{"compound": "a-InGaZnO4 (cooling rate 270 K/ps)", "system": "Zn atom (neighbours O at 1.94, 1.97, 1.99 and 2.04 Å; nearest metal Ga at 2.80 Å; 5.52 Å from the defect) at an O vacancy holding one H (charge 0; as H on metal; the missing O was bonded to 1 In, 1 Ga and 2 Zn; nearest metals Ga at 1.9 Å, Zn at 2.4 Å, Zn at 2.5 Å, In at 2.9 Å and Ga at 3.4 Å)", "method": "r²SCAN", "remark": "a learned potential made the glass; this form is never the stable one in HSE06", "net s spin on the atom (in its PAW sphere) [electrons]": -0.001, "net p spin on the atom (in its PAW sphere) [electrons]": 0.001, "net d spin on the atom (in its PAW sphere) [electrons]": 0.013}